formula, space group, system, functional, remark, maximum zone-center phonon frequency (no LO-TO splitting) [cm-1]
A15 V3Ga, Pm-3n, -1.5% biaxial strain in the (001) plane, PET-MAD-S 1.6 (machine-learned potential), without LO-TO splitting, 262
CdZn4SeTe4, R3m, under biaxial strain of -1.2% in the (10-10) plane, HSE06, without LO-TO splitting, 224
Cu5AgSi, P4/mmm, -, HISS, doubtful: it relaxed to a cell whose proportions differ from the given one's by over 8%; without LO-TO splitting, 337
MgLa3Y2, P4/mmm, +1.5% uniaxial strain parallel to [110], PBEsol, without LO-TO splitting, 197